Computed values

interstitial H near the interface of amorphous SiO2 on β-Ga2O3(-201), 0.1 Å into the β-Ga2O3 from interface 2, bonded to 1 O at charge +1, bonded to 1 Ga at charge -1; r2SCAN meta-GGA (remark: one site in one model; shallow levels aren't counted); stable charge across the gap of β-Ga2O3: 1 e
interstitial H near the interface of amorphous Al2O3 on β-Ga2O3(-201), 4.7 Å into the amorphous Al2O3 from interface 1, bonded to 1 O at charge +1, bonded to 2 Al at charge -1; r2SCAN meta-GGA (remark: one site in one model; shallow levels aren't counted; its depth differs with its charge); stable charge across the gap of β-Ga2O3: 1 e